Computed values

PBE run on Hf3C2N in I4/mmm, (001) surface, 13.7 Å film finished: average DOS within approximately ±0.2 eV of the Fermi level = 0.164 states/eV per atom
PBEsol run on Zn2Mg2S3Se(11-20) surface in No. 156, 9.8-Å-thick slab finished: calculated bandgap energy = 2.50 eV